DFT results

Compound	Symmetry	Case	Functional	Remark	Result
ZrTiPdAu	P4mm	-	r2SCAN	-	main component Vzz of the EFG tensor at Au -21.3 ×10²¹ V/m²; electric field gradient asymmetry η at the gold nucleus 0.00; Au NQCC (absolute value) 281 MHz; highest ν_NQR(Au) 141 MHz
CdZr4(PO4)6	R-3	electrons	r2SCAN + SOC	The electrons are so heavy that they may hop rather than move in bands, which the calculation assumes	thermoelectric power at 300 K and a carrier density of 1e+21 cm⁻³ -105 μV/K
TlBiTe2	R-3m	Te-site vacancy (V_Te)	DD-RSH-CAM	further charges may be stable	ε(2+/0) − Ev 0.39 eV; Ec − ε(2+/0) 0.10 eV; ε(0/2−) − Ev 0.45 eV; Ec − ε(0/2−) 0.04 eV
Ba4AgI5	Immm	-	r2SCAN+rVV10	-	magnetic moment per atom 0.00 μB/atom
NbAu	P4/mmm	-	r2SCAN	-	Au NQCC (absolute value) 230 MHz; highest ν_NQR(Au) 115 MHz
ScNiRhPt	Pmmm	-	r2SCAN + SOC	-	magnetic anisotropy energy density 1.15 MJ/m³; MCA energy 0.41 meV per magnetic atom; anisotropy field Ba 14 T; magnetic hardness parameter √(K/(μ₀M_s²)) 5.71; upper bound on (BH)_max 9 kJ/m³
AgRhGeS4	Imma	-	HSE06 + SOC	-	undoped a-axis Seebeck coefficient at 900 K -499 μV/K; intrinsic Seebeck coefficient along the b axis at 900 K -440 μV/K; c-axis Seebeck coefficient αc (undoped, T = 900 K) -341 μV/K
HfCrSi	P-62m	-	r2SCAN	-	energy above the convex hull 22 meV/atom
Cs3PuNb2O8	P-3m1	-	r2SCAN+U	-	energy above the convex hull 3 meV/atom
BaPbF6	R-3	holes	HSE06 + SOC	The holes are so heavy that they may hop rather than move in bands, which the calculation assumes	maximum PF/τ at 300 K 23 ×10¹⁰ W/(m K² s); maximum PF/τ at 600 K 24 ×10¹⁰ W/(m K² s); maximum PF/τ at 900 K 24 ×10¹⁰ W/(m K² s)
Sr3P3N7	P2/c	-	r2SCAN	-	electron polaron mass 3.4 m_e
TbIrSi	Pnma	193Ir nuclear gamma resonance (NGR) spectrum	r2SCAN	-	quadrupole splitting ΔEQ of Ir -2.43 mm/s; main component Vzz of the EFG tensor at Ir -13.8 ×10²¹ V/m²; electric field gradient asymmetry η at the iridium nucleus 0.97
amorphous HfSiO4	-	interstitial Au, mean over sites	HSE06	this method missed its lab check; a learned potential made the glass; only 3 of 6 sites gave a value; often inside a band	vertical trap level above the valence band edge for q = +2 → +3 -0.82 eV; E_CBM − ε_vert(+2→+3) 6.81 eV
beta-SrCN2	-	at 300 K	r2SCAN	-	lattice component of thermal conductivity (κl) 13 W/(m·K); isotope-pure lattice thermal conductivity (LTC) 13 W/(m·K); polycrystalline lattice thermal conductivity (100 nm grain size) 8.2 W/(m·K); lattice heat diffusivity 7.5 mm²/s; heat-capacity-weighted anharmonic linewidth (% of frequency) 1.9
WMoSe2S2	P-6m2	-	r2SCAN+rVV10 shifted to the HSE06 gap	-	linear absorption coefficient (direct transitions, 589 nm) 6.8 per μm
BaMo3O10	P21/c	La incorporated on the Ba sublattice (La_Ba), in the growth that favours it most	r2SCAN with HSE06 band edges	further charges may be stable	ΔHf (EF = E_VBM + Eg/2) -0.25 eV